Within mBJ, monoclinic Fe$_2$OsP$_8$Ru (space group C2/m) (remark: doubtful) is found to have a hole effective mass (harmonic mean over directions) of 0.401 m₀.
Within HLE16, tetragonal CdP$_4$Si$_2$Zn (space group I$\bar{4}$) is found to have a hole effective mass (harmonic mean over directions) of 0.437 m₀.
monoclinic Al$_2$As$_5$Ga$_2$In (space group Cm) was studied in r2SCAN, where its hole effective mass (harmonic mean over directions) equals 0.194 m₀, its highest Gamma-point phonon wavenumber of the calculated cell equals 361.5 1/cm and its ΔE$_{mix}$ vs. Imm2 Al$_3$Ga$_2$As$_5$ and Imm2 In$_3$Ga$_2$As$_5$ equals 4.265 meV atom⁻¹.
Within MVS, orthorhombic Al$_2$AsGaIn$_2$P$_4$ (space group Imm2) is found to have a hole effective mass (harmonic mean over directions) of 0.384 m₀.
Within r2SCAN, monoclinic AlBr$_4$HgSnTl (space group Cm) is found to have a hole effective mass (harmonic mean over directions) of 0.445 m₀.
Within WC, trigonal Al$_2$Ga$_3$P$_6$Tl (space group P3m1) is found to have a hole effective mass (harmonic mean over directions) of 0.274 m₀.
monoclinic AlAuCdTe$_3$ (space group Cm) was studied in HSE06 (remark: doubtful), where its hole effective mass (harmonic mean over directions) equals 0.183 m₀.
Within TASK, cubic FNa$_3$O$_4$Se (space group P$\bar{4}$3m) (remark: doubtful) is found to have a hole effective mass (harmonic mean over directions) of 6.369 m₀.